| Formula | Space group | System | Functional | Result |
|---|---|---|---|---|
| Ta2CrFe3 | R-3m | neutral Ta-on-Cr antisite defect, 24-atom cell, from the pure elements | PBEsol | E_f 0.6 eV |
| La3ScO6 | R-3 | neutral missing O atom (next to 1 Sc), 40-atom cell, from the pure elements | SevenNet-0 (machine-learned potential) | E_f 6.3 eV |
| SrO2 | Immm | - | optB88-vdW | computed bandgap 2.4 eV |
| RbK2Ag3Sb2 | R-3m | - | HSE06 | computed largest eigenvalue gap in the neighborhood of the Fermi level 1.748 eV; computed energy separation between the highest filled and lowest empty states 1.748 eV |